Computed values

Within HSE06 hybrid DFT, SnHo2Te (I4_1/amd) is found to have a V/N of 29.2 A^3/atom.
Ga2IrNi5 (Pbam) was studied in r2SCAN meta-GGA, where its shear modulus μ equals 80 GPa and its modulus of elasticity equals 214 GPa.
The (001) surface of NiCaBa (P2_1/m) was studied in learned potential, on a structure that it relaxed and DFT didn't, where its ML-potential ΔE_ads(CO) on the ML-relaxed, not DFT-relaxed, structure equals -0.83 eV.
The (10-10) surface of MAX-phase InZr2N was studied in RPBE, where its Ead of H using RPBE equals -0.57 eV, its Ead of O using RPBE equals -1.81 eV and its difference in energy of adsorption (H minus O) at the GGA-RPBE level equals 1.24 eV.
The (111) surface of SnIn2Y (P4/mmm) was studied in r2SCAN meta-GGA (remark: on (111), C nearest to In, O to In and Y), where its r²SCAN co-adsorption energy of adjacent CO2 fragments equals -0.11 eV.
Within r2SCAN meta-GGA, the (110) surface of NiV2O6 (P-1) is found to have an energy change upon H2O adsorption on a metal or metalloid ion of -1.32 eV, an energy change upon CO adsorption on a metal or metalloid ion of -0.81 eV and a ΔΔE_ads(CO − H2O) at a metal/metalloid ion site of 0.51 eV.
Be2SrN2 (I4/mcm) (start: r²SCAN) was studied in GW (G0W0@r2SCAN), where its computed VBM–CBM gap equals 3.57 eV.
ZrNi4Ge2 (P42/mnm) was studied in r2SCAN meta-GGA, where its formation energy per atom equals -0.47 eV atom⁻¹.
Within r2SCAN meta-GGA, SnMg15 (P-6m2) is found to have a ρ of 2.22 g/cm³, a decomposition energy ΔEd (compound minus competing phases) of 29 meV/atom, a cohesive energy of the solid of 1.83 eV atom⁻¹ and a Fermi-level density of states of 0.40 per eV per atom.
pyroxene ZnCaGe2O6 was studied in HSE06 hybrid DFT, where its computed lowest direct bandgap equals 4.70 eV, its ρ equals 4.76 g/cm³ and its decomposition energy ΔEd (compound minus competing phases) equals 18 meV/atom.
GaSiSe (R-3m) was studied in the study of doping limits (r2SCAN+rVV10, against HSE06's band edges), where its E_CBM − E_pin for n-type doping equals -0.03 eV and its E_pin(p-type) − E_VBM equals -0.74 eV.
Within HSE06 hybrid DFT, SmBi3O4Cl4 (Pmm2) is found to have a ρ of 6.89 g/cm³ and a decomposition energy ΔEd (compound minus competing phases) of -14 meV/atom.
V4Ge2C (Pmma) was studied in r2SCAN meta-GGA, where its magnetic moment per atom equals 0.00 Bohr magnetons per atom.
The point defect Vac(In) (q = 0) in Sn2InNa (P2_12_12_1) was studied in r2SCAN meta-GGA, where its vacancy-induced change in total magnetic moment equals 0.30 μB.
Within r2SCAN+rVV10, PdRhB (Pmmn) is found to have a magnetic moment per atom of 0.00 Bohr magnetons per atom.
chalcopyrite BeSiAs2 (I-42d) was studied in r2SCAN meta-GGA, where its smallest principal value of the conduction-band effective mass tensor equals 0.31 m_e, its heaviest principal electron mass equals 0.36 m_e, its energy separation to the next conduction band at the CBM equals 0.24 eV, its minimum energy separation to the next conduction band for states near the CBM equals 0.00 eV, its magnitude of the exchange splitting of the conduction band edge equals 0.00 eV and its hole effective mass in the lightest direction equals 0.36 m_e.